DFT results

| Crystal | Space group | System | Functional | Remark | Result |
|---|---|---|---|---|---|
| Zn3Se2Te | P3m1 | P substituting for Se (site 1 of 2), 1 in 8 | r2SCAN meta-GGA | - | lattice constant a 4.072 Å; lattice constant c 10.15 Å; mean distance from the doped site to its 4 nearest neighbours 2.307 Å; change in volume per atom -1.351 % |
| InGa₃N₂As₂ | Pm | Se dopant on an As site (next to 3 Ga and 1 In), 1 of 8 replaced | r2SCAN meta-GGA | - | density of states within about 0.4 eV of the Fermi level 0.068 states/eV per atom |
| RuRh₂Ga₃ | P3̄m1 | (101̄0)-oriented surface, 3.7 Å thick film | r2SCAN meta-GGA | - | work function 4.79 eV |
| Be₂ZnTe₃ | Cc | neutral Be-on-Zn antisite defect, 36-atom simulation cell | DFT-LDA | - | calculated widest gap near the Fermi level 1.984 eV; calculated gap between filled and empty levels 1.984 eV |
| TaMo4CN4 | P3m1 | - | r2SCAN meta-GGA | - | density of states within about 0.4 eV of the Fermi level 0.396 states/eV per atom |
| KTlS | P2₁/m | neutral Tl-on-K antisite defect, 36-atom simulation cell | HSE06 hybrid DFT | - | mean outward shift of the defect site's first shell of neighbours -0.005 Å; largest shift of a host atom 0.101 Å |
| LiLa₂FeO₆ | R3̄ | S dopant on an O site, 1 of 24 replaced | RS-DDH | not the ground state | calculated widest gap near the Fermi level 1.841 eV; calculated gap between filled and empty levels 1.841 eV; net spin moment of the cell 12 μB; largest spin moment on one atom 2.731 μB |
| CaCuAl | Pnma | (100) surface, 14.0 Å film | r2SCAN meta-GGA | - | density of states within about 0.2 eV of the Fermi level 0.402 states/eV per atom |
| Zr₂TiSn₂Se₁₀ | P3m1 | - | HISS | - | calculated widest gap near the Fermi level 1.088 eV; calculated gap between filled and empty levels 1.088 eV |
| Fe₄Pt₃Pd₂ | C2/m | (001)-oriented surface, 15.3 Å thick film | r2SCAN meta-GGA | - | surface energy 2.06 J/m2 |
| Ti₄Mo₃ | R3̄m | (101̄1)-oriented surface, 11.3 Å thick film | HSE06 hybrid DFT | - | density of states within about 0.2 eV of the Fermi level 0.903 states/eV per atom |
| Ag₂GeS₂Te | Imm2 | (010)-oriented surface, 11.9 Å thick film | PBEsol+D3(BJ) | doubtful: it includes the strain energy of another functional's geometry | surface energy 0.54 J/m2 |
| ZrPtZn | P6̄2m | - | DFT (PBEsol) | - | bulk modulus 162 GPa |
| InBiS2 | P21/m | (010) surface, 11.1 Å film | SG4 | - | calculated smallest direct gap 0.527 eV |
| BaCaNi4Ge2 | P-6m2 | (11-20) surface, 6.1 Å film | HSE06 hybrid DFT | doubtful | density of states within about 0.2 eV of the Fermi level 0.483 states/eV per atom |
| Nb₄ZnC₂P | P6̄m2 | Ga dopant on a Zn site, 1 of 4 replaced | HSE06 hybrid DFT | - | density of states within about 0.4 eV of the Fermi level 0.274 states/eV per atom |
| Zr₃Se₄Te₂ | - | neutral vacancy on the Se sublattice (site 2 of 2) in a sheet, 27-atom simulation cell | HSE06 hybrid DFT | - | calculated widest gap near the Fermi level 0.836 eV |
| CrFeNi6 | P4/mmm | neutral Cr-on-Ni antisite (next to 4 Cr and 8 Ni), 32-atom cell, from the pure elements | r2SCAN meta-GGA | doubtful | formation energy 0.04 eV |
| Hf3TiSe5Te3 | P3m1 | Sb substituting for Se (site 5 of 5), 20% Sb | rVV10 | - | density of states within about 0.4 eV of the Fermi level 0.376 states/eV per atom |
| Ti₅Sb₃ | I4/mcm | - | HSE06 hybrid DFT | - | calculated band gap 0.00 eV |
| Ti₃Mo₂Rh | P4/mmm | - | SG4 | - | volume 15.0 Å³/atom |
| TaMoReS6 | Cm | - | PET-OMAD-S+D3(BJ) (machine-learned potential) | - | lowest optical phonon at the zone centre (negative if imaginary) 106.5 cm⁻¹ |
| InAlAs₂ | P3m1 | (112̄0)-oriented surface, 4.1 Å thick film | HSE06 hybrid DFT | - | calculated smallest direct gap 2.688 eV |
| BaZn₃Ga | I4mm | (100)-oriented surface, 4.5 Å thick film | HSE12s | doubtful: it includes the strain energy of another functional's geometry | surface energy 0.75 J/m2 |
| NbMnFeAl | F4̄3m | (110)-oriented surface, 4.2 Å thick film | r²SCAN+SOC | - | work function 4.36 eV |
| Ti₄Hf₃C₃N₄ | I4mm | O dopant on a N site (site 2 of 4), 12.5% O doping | r²SCAN+SOC | - | density of states within about 0.4 eV of the Fermi level 0.323 states/eV per atom |
| Ti₆Cr₂C₃N₅ | P1 | O dopant on a N site (site 4 of 5), 1 of 10 replaced | DFT (PBEsol) | - | substitution energy -1.68 eV |
| Sc₂MnRh₃ | Cmmm | (100)-oriented surface, 4.4 Å thick film | r²SCAN+rVV10 | - | density of states within about 0.2 eV of the Fermi level 0.486 states/eV per atom; spin polarisation near the Fermi level -6.86 %; largest spin moment on one atom 4.254 μB |
| Ta₂Sn₃SSe₉ | P1 | neutral vacancy on the Se sublattice (site 5 of 9), 30-atom simulation cell | r²SCAN+D3(BJ) | - | largest shift of a host atom 0.696 Å |
| Sc4CoSb | C2/c | - | PET-OMat-S+D3(BJ) (machine-learned potential) | without LO-TO splitting | highest zone-center phonon 270 cm-1 |
| ZrCuGeAs | P4/nmm | Ag dopant on a Cu site, 1 of 8 replaced | DFT (PBEsol) | - | substitution energy 0.62 eV |
| Zr₃Ti₃GeSi₂ | P6̄2m | - | HSE06 hybrid DFT | - | density of states within about 0.4 eV of the Fermi level 0.432 states/eV per atom |